DFT results

According to HSE06, SrCa₄Bi₂O₂ (#25) (remark: doubtful: it includes the strain energy of another functional's geometry) has an energy of mixing from Sr5Bi2O2 and Ca5Bi2O2 in the P4/mmm structure of 9.033 meV/atom. At the LDA level, Sr4CaBi2O2 (P4/mmm) (remark: doubtful: it includes the strain energy of another functional's geometry) shows an energy of mixing from Sr5Bi2O2 and Ca5Bi2O2 in the P4/mmm structure of -13.24 meV/atom.